Simulation summary

[HSE06 ΔSCF on r2SCAN+rVV10 geometries] α-cristobalite SiO2(101) with 4.9 single silanols per nm², C atom (in CH3Cl3Ta; bonded to 3 H and Ta) of the adsorbed product of the step O-TaCl4* + AlMe3 → O-TaMeCl3* + AlMe2Cl (earlier: TaCl5 binds at O-H and loses Cl as HCl), coverage 0.61 per nm² (remark: not checked against measurements; the product may have lower forms): core-level C 1s binding-energy shift (relative to C bonded to 3 H and Al in gaseous AlMe3) = 0.22 eV
[r2SCAN ΔSCF on r2SCAN+rVV10 geometries] bare Mo(110), C atom (in C8H13Pt; bonded to H, 2 C and Pt, and to Mo of the surface) of the adsorbed product of the step Pt(MeCp)Me3 → Pt(MeCp)Me2* + Me*, coverage 0.89 per nm² (remark: not checked against measurements; the product may have lower forms): core-level C 1s binding-energy shift (relative to C bonded to H, 2 C and Pt in gaseous Pt(MeCp)Me3, 1.43, 1.43 and 2.33 Å from its heavy neighbours, after adding the adsorbate-free surface's work function) = -1.02 eV, initial-state part of the C 1s shift (relative to C bonded to H, 2 C and Pt in gaseous Pt(MeCp)Me3, 1.43, 1.43 and 2.33 Å from its heavy neighbours, after adding the adsorbate-free surface's work function) = 1.40 eV, final-state (screening) part of the C 1s shift (relative to C bonded to H, 2 C and Pt in gaseous Pt(MeCp)Me3, 1.43, 1.43 and 2.33 Å from its heavy neighbours, after adding the adsorbate-free surface's work function) = -2.42 eV
[r2SCAN ΔSCF on r2SCAN+rVV10 geometries] surface-hydroxylated m-HfO2(-111) (2.3 OH_t and 2.3 OH_br per nm²), C atom (in C5H9O2; bonded to 3 H and C; one of 3 alike) of reacted tBuCOOH (split into C5H9O2 (on Hf) and H (on O)), at a coverage of 0.76/nm² (remark: not checked against measurements; other products may be lower): core-level C 1s binding-energy shift (relative to C bonded to 3 H and C in gaseous tBuCOOH) = -0.43 eV, initial-state part of the C 1s shift (relative to C bonded to 3 H and C in gaseous tBuCOOH) = 0.55 eV, final-state (screening) part of the C 1s shift (relative to C bonded to 3 H and C in gaseous tBuCOOH) = -0.98 eV
[r2SCAN ΔSCF] monoclinic zirconia, vacancy–carbon defect pair (V_O–C_O), charge 0, on the O site with 3 Zr at 2.05 to 2.16 Å and the O site with 4 Zr at 2.15 to 2.27 Å, atom: C with 4 Zr at 2.09 to 2.26 Å and 1 O at 2.71 Å, part of the defect (remark: such values missed their lab check; less sure, as charge may have moved towards the hole): core-level C 1s binding-energy shift (relative to interstitial C at charge +4) = -11.19 eV, final-state (screening) part of the C 1s shift (relative to interstitial C at charge +4) = -1.65 eV